At the r2SCAN level, tetragonal Sn2Co (No. 140) (ε_biax = +3% in the (001) plane) (remark: without LO-TO splitting) shows a highest-frequency Γ mode without LO–TO splitting of 216 cm⁻¹.

According to MACE-MPA-0+D3(BJ) (machine-learned potential), monoclinic ordered Sn0.5625Si0.4375 (No. 8) (ε_biax = +1.2% in the (001) plane) has a volume of 27.7 Å3/atom.